DFT results

compound; space group; functional; volume [Å³/atom]
LaSc15Ta16O64; C2; DFT (r2SCAN); 11.8